1. Si(111) surface with its remaining dangling bonds terminated by H, reaction GeCl4(g) → GeCl3* + Cl* (dissociative adsorption) at two neighbouring top atoms (bare Si and bare Si), in-plane supercell area 1.15 nm²: RPBE//r2SCAN+rVV10 (remark: r2SCAN+rVV10 missed its lab check on barriers) activation energy with respect to the adsorbed reactant -0.01 eV, energy of the transition state above the separated reactants 0.21 eV, energy barrier of the reverse step 2.49 eV, energetic span δE, max(Ej − Ei) with state j after state i 0.22 eV